r2SCAN predicts that Cs3Te2OF10 in I4/mmm has a total magnetic moment per atom of 0.00 μB/atom.
r2SCAN gives LaTiN2 in Pmmn a cell volume per atom of 14.0 Å³/atom.
r2SCAN predicts that CaCu6In6 in Immm has an occupation n_3d per Cu atom of 9.7, an occupied Cu 3d band center relative to the Fermi level of -3.25 eV, an occupation n_5s per In atom of 1.2, an occupied In 5s band center relative to the Fermi level of -5.72 eV, an occupation n_5p per In atom of 2.4 and an occupied In 5p band center relative to the Fermi level of -3.42 eV.
r2SCAN+rVV10 predicts that RbUO3I in P2_1/m has a cell volume per atom of 23.2 Å³/atom.
r2SCAN predicts that LaMg2Ag2 in I4/mmm has an EFG Vzz (La) of 3.15 ×10²¹ V/m², a (Vxx − Vyy)/Vzz at the La site of 0.00, a size of the La NMR quadrupolar coupling CQ of 15.7 MHz, a highest ν_NQR(La) of 3.36 MHz, an EFG Vzz (Mg) of -0.80 ×10²¹ V/m² and a (Vxx − Vyy)/Vzz at the Mg site of 0.00.
r2SCAN predicts that Ta2Nb8Rh in C2/m has an imaginary part of the dielectric constant due to interband transitions at 3 eV of 18 and an imaginary part of the dielectric constant due to interband transitions at 5 eV of 17.
r2SCAN predicts that Sr3RhAg2 in Pnma has a ⟨V_Bader⟩(Sr) of 23.0 Å^3, a ⟨V_Bader⟩(Rh) of 31.4 Å^3 and a ⟨V_Bader⟩(Ag) of 40.3 Å^3.
r2SCAN gives Ce4O4S3 in Pbam an average interband contribution to Im(ε) in the 800–2500 nm range of 1.0.
r2SCAN+U+rVV10 shifted to the HSE06 gap gives Na2Ag2NiCl6 in C2/m a photon energy at which the direct absorption coefficient reaches 1 μm⁻¹ of 3.63 eV, a theoretical absorption onset relative to the band gap of 0.05 eV, a photon energy at which the direct absorption coefficient reaches 10 μm⁻¹ of 3.85 eV, a 589 nm absorption coefficient due to k-conserving transitions of 0.00 per μm and an ideal solar conversion efficiency of a 0.5 micron thick PV cell without phonon-assisted absorption of 0.8 %.
r2SCAN predicts that V5W7 in C2/m has an imaginary part of the dielectric constant due to interband transitions at 3 eV of 21 and an imaginary part of the dielectric constant due to interband transitions at 5 eV of 20.
r2SCAN+U gives ushkovite (MgFe2(PO4)2(OH)2·8H2O) a mean Bader charge on magnesium atoms of 1.79 e, a mean Bader charge on iron atoms of 2.03 e, a mean Bader charge on hydrogen atoms of 0.63 e, a mean Bader charge on phosphorus atoms of 3.88 e and a mean Bader charge on oxygen atoms of -1.39 e.
r2SCAN predicts that ZrAu4Ga2 in R-3m has an occupation n_4p per Ga atom of 2.6 and an occupied Ga 4p band center relative to the Fermi level of -3.74 eV.
r2SCAN gives VPt6Al in P4/mmm a magnitude of the V spin magnetic moment with spin-orbit coupling of 1.38 Bohr magnetons.
r2SCAN predicts that CaZr4Zn5 in P4/mmm has a mean Bader charge on calcium atoms of 1.28 e, a mean Bader charge on zirconium atoms of 1.11 e and a mean Bader charge on zinc atoms of -1.14 e.
HSE06 predicts that Na2VO(P2O7) in P2_1/c has a size of the largest magnetic moment inside any vanadium atomic sphere of 0.73 Bohr magnetons and a size of the largest magnetic moment inside any oxygen atomic sphere of 0.11 Bohr magnetons.
r2SCAN+U predicts that BiNiNbO5 in P-1 has an electron effective mass me* at 13° to [11−1] of 1.8 m_e, an electron effective mass me* at 17° to [011] of 3.4 m_e and an electron effective mass at 12° from the normal to the bc plane of 3.8 m_e.
r2SCAN predicts that SrMg2SnSi in I4mm has a C11 of 98.2 GPa, a C12 of 14.9 GPa, a C13 of 28.0 GPa, a C33 of 95.9 GPa, a C44 of 29.4 GPa and a C66 of 24.8 GPa.
r2SCAN gives NaLu(CO3)2 in C2/c a theoretical Eg^dir of 5.42 eV.
r2SCAN shifted to the HSE06 gap gives SrSc2O4 in Pnma a photon energy at which the direct absorption coefficient reaches 1 μm⁻¹ of 5.75 eV, a theoretical absorption onset relative to the band gap of 0.60 eV, a photon energy at which the direct absorption coefficient reaches 10 μm⁻¹ of 6.35 eV, a 589 nm absorption coefficient due to k-conserving transitions of 0.00 per μm and an ideal solar conversion efficiency of a 0.5 micron thick PV cell without phonon-assisted absorption of 0.0 %.
r2SCAN predicts that BaMgAl2Si in Imm2 has a cell volume per atom of 23.7 Å³/atom.
r2SCAN gives Eu3Lu2Sb3O14 in R-3m a density of states at the Fermi level with spin-orbit coupling of 0.66 per eV per atom.
r2SCAN predicts that LiCuAu2 in P4/mmm has an ε1 at 633 nm of -12 and an absorptive part ε2 of the complex permittivity for 633 nm light of 5.7.
r2SCAN predicts that Sc5As4P in I4/m (remark: metallic, and in good metals electrons carry most of the heat) has a K/μ of 1.51, a longitudinal elastic wave velocity (vl) of 6.22 km s⁻¹, a speed of sound (transverse waves) of 3.69 km s⁻¹, a mean acoustic wave velocity of 4.09 km s⁻¹, a θD of 447 K and a κL,min of 1.0 W m⁻¹ K⁻¹.
r2SCAN predicts that Ti3V2Ga3 in Immm has a Ti 3d partial density of states at the Fermi level per eV per Ti atom of 0.72, a V 3d partial density of states at the Fermi level per eV per V atom of 0.68, a Ga 4s partial density of states at the Fermi level per eV per Ga atom of 0.008 and a Ga 4p partial density of states at the Fermi level per eV per Ga atom of 0.11.
r2SCAN+rVV10 predicts that Ba2HgO2Br2 in C2/m has a modulus of rigidity of 16.7 GPa, an E-modulus of 44.2 GPa, a Poisson's ratio σ of 0.32, a calculated density of 6.10 g/cc, a modulus of hydrostatic compression of 40.1 GPa and a universal anisotropy index (5G_V/GR + KV/KR − 6) of 0.42.
r2SCAN+U gives KFe2Al3Si2O10(OH)2 in P1 a total magnetic moment per atom of 0.00 μB/atom.
r2SCAN predicts that BaRhAsF in P4/nmm has a formation enthalpy of -2.16 eV/atom.
Measurements on PdO (P42/mmc) find an optical gap of 0.8 eV (298 K, Kramers-Kronig analysis). HSE06 gives tetragonal PdO in P4_2/mmc a theoretical electronic band gap of 0.90 eV.
r2SCAN predicts that Y2AgZn3Ga4 in P-4m2 has an occupation n_4s per Ga atom of 1.3, an occupied Ga 4s band center relative to the Fermi level of -6.76 eV, an occupation n_4p per Ga atom of 2.8 and an occupied Ga 4p band center relative to the Fermi level of -3.03 eV.
r2SCAN predicts that Hf2Ge in I4/mcm has a mean Bader charge on hafnium atoms of 0.80 e and a mean Bader charge on germanium atoms of -1.60 e.
r2SCAN gives AgCO2 in P2_1/c a C11 of 43.4 GPa, a C12 of 68.0 GPa, a C13 of 26.4 GPa, a C22 of 179 GPa, a C23 of 51.9 GPa and a C33 of 124 GPa.
r2SCAN+rVV10 predicts that C23H16O in P-1 has a cell volume per atom of 9.4 Å³/atom.